{"compound": "Al(CH3)3Cl on the Al/Co-terminated (110) surface of CoAl", "method": "rev-vdW-DF2", "remark": "some starts fell apart, so it may be short-lived", "closest H(ads)–Co(surf) contact [Å]": 1.75, "closest Cl(ads)–Co(surf) contact [Å]": 2.33, "longest aluminum-carbon bond length in the adsorbate [Å]": 2.06, "r(C–H) within the adsorbate [Å]": 1.14, "r(Al–Cl) within the adsorbate [Å]": 2.40}
{"compound": "hydroxylated MgO(111) (bridging OH coverage 13.1 nm⁻²)", "system": "reaction O-H* + SiMe3(NMe2) → O-SiMe3* + HNMe2 (first ligand exchange), in-plane supercell area 0.91 nm²", "method": "RPBE//r2SCAN+rVV10", "remark": "r2SCAN+rVV10 missed its lab check on barriers; a lower path may exist; other bonds change too; the saddle covers only part of the step", "activation energy with respect to the adsorbed reactant [eV]": 2.25, "TS energy vs. separated reactants [eV]": 2.67, "Ea,rev (from adsorbed products) [eV]": 2.52, "overall energy barrier including desorption (largest rise from any state to a later one) [eV]": 2.67}
{"compound": "reaction H2* + O* → OH* + H* on Mo(110) precovered with 8.0 O per nm²", "system": "slab cell with a surface area of 1.12 nm²", "method": "r2SCAN+rVV10//rev-vdW-DF2", "remark": "the same calculation in rev-vdW-DF2 missed its lab check on clean surfaces' barriers; the layer rearranges into a higher form than its reference, and a lower one may exist", "transition-state energy relative to the separately adsorbed reactants [eV]": 0.77, "activation barrier for the back reaction starting from separately adsorbed products [eV]": 1.11}
{"compound": "aluminium", "space_group": "Fm-3m", "system": "P_Al at the 60° 1/2⟨110⟩ dislocation, 1/2⟨110⟩(111) slip system, dislocation line along ⟨110⟩, one defect every 8.5 Å along the dislocation", "method": "DFT-PBEsol", "shortest bond length of P at the dislocation core [Å]": 2.43, "net charge of P at the dislocation core from Löwdin population analysis [e]": -0.11, "distance from the dislocation core center to the most stable site [Å]": 3.0, "Voronoi excess volume of its most favourable core site before segregation [%]": 6.3}
{"compound": "V_O–2H complex near the interface of a-Al2O3 on a-InGaZnO4", "system": "a-Al2O3 side of interface 2, d = 5.1 Å", "method": "DFT-HSE06", "remark": "one site in one model; includes a wider rearrangement of the stack; a lower structure may be missing; the passivant doesn't stay bonded at the defect; an unsure charge correction; not checked against measurements", "DFT reaction energy of passivation against H2 molecules, EF at mid-gap in amorphous InGaZnO4 (negative values exothermic) [eV]": -3.35}
{"compound": "the reactant complex of the gas-phase oxidative addition CuCl + HI → CuHClI", "system": "singlet", "method": "r2SCAN-D4//ωB97X-D3(BJ)", "remark": "not checked against measurements", "298 K enthalpy referenced to the isolated reactants [kJ/mol]": -113.5}
{"compound": "the gas-phase dissociative ionization e⁻ + Hnacnac → CH3NC(CH3)CHCCH3⁺ (rearranged) + NHMe + 2 e⁻", "system": "parent molecule: N,N'-dimethyl-2,4-pentanediimine (enamine)", "method": "PBE0-D3(BJ)//ωB97X-D3(BJ)", "thermodynamic energy threshold E_thr at 0 K [eV]": 9.50}
{"compound": "surface decomposition of CH2CHNH2* to CHCHNH2* + H* on the Si termination of NiSi2(111)", "method": "optB88-vdW//rev-vdW-DF2", "remark": "the same calculation in rev-vdW-DF2 missed its lab check", "activation barrier relative to the adsorbed reactant [eV]": 1.31, "transition-state energy referenced to the vapor-phase reactant [eV]": 0.22}